r²SCAN gives monoclinic GaAgSO₅ (C2/c) a mean distance d_avg of the 2 nearest atoms from the Ga site of 1.791 Å.